DFT results

Q: What does rev-vdW-DF2 give for the surface reaction AlI<sub>3</sub>(a) → AlI<sub>2</sub>(a) + I(a) on the Al termination of Al<sub>3</sub>Ti(110) in the presence of 17.1 preadsorbed Al atoms per nm² (lateral cell area: 1.4 nm²)?
A: The Al-I bond length in the transition state (breaking bond) is 3.17 angstrom, the ν‡ (magnitude of the imaginary frequency, fixed slab) is 18 cm⁻¹, the Bader charge on the adsorbate in the transition state (net) is -1.09 e and the ZPE difference between transition state and initial state is -0.02 eV.